At the DFT (r2SCAN) level, SrLiP (P6$_{3}$/mmc) shows an elastic modulus C$_{33}$ of 77.45 GPa, an elastic modulus C$_{44}$ of 39.87 GPa, an isotropic Poisson ratio (VRH) of 0.175, a longitudinal acoustic velocity (polycrystalline average) of 5.683 km s⁻¹, a v$_{t}$ (polycrystal) of 3.568 km s⁻¹ and a θ$_{D}$ from elastic constants of 415.5 K.